{"formula": "Ti2WCu", "sg": "P4/mmm", "xc": "EAM (force field)", "remark": "doubtful: it relaxed to a cell whose proportions differ from the given one's by over 8%; without LO-TO splitting", "top zone-centre optical mode [cm^-1]": 255}
{"formula": "MnP-type NiSi", "sg": "Pnma", "xc": "LDA", "DOS within ~0.2 eV of EF [states/eV per atom]": 0.272}
{"formula": "zinc-blende MnN", "xc": "LDA", "DOS within ~0.2 eV of EF [states/eV per atom]": 0.522, "mean Fermi velocity ⟨vF⟩ [10⁵ m/s]": 1.469}
{"formula": "CsTl₂BiF₆", "sg": "R3", "xc": "r²SCAN+rVV10", "harmonic average of the effective mass of holes over crystal directions [m_0]": 2.239}
{"formula": "Sc₂Zn", "sg": "I4/mmm", "xc": "r2SCAN", "calculated band gap [eV]": 0.0}
{"formula": "TaAlCu4", "sg": "F-43m", "xc": "PET-OMat-S (machine-learned potential)", "average volume per atom [A^3/atom]": 13}
{"formula": "Sn₃S₂Se₄", "sg": "P3m1", "xc": "HSE06+D3(BJ)", "bulk modulus B0 [GPa]": 41}
{"formula": "In₂Al₂N₃P", "sg": "Cm", "xc": "PET-OMat-S+D3(BJ) (machine-learned potential)", "average volume per atom [A^3/atom]": 15}